Simulation summary

At the r2SCAN meta-GGA level, the NaPd₃S₄(210) surface (Pm3̄n) shows a surface energy γ of 0.6 J m⁻².
According to r2SCAN meta-GGA, the (111) surface of tetragonal Fe2B (I4/mcm) has a surface energy γ of 2.8 J m⁻².
At the r2SCAN meta-GGA level, the NiO₆PbSr₃(022̄1) surface (R3̄c) shows a surface energy γ of 1.1 J m⁻².
At the r2SCAN meta-GGA level, the Ca₃Ga₂Ge₄O₁₄(110) surface (C2) shows a surface energy γ of 1.2 J m⁻².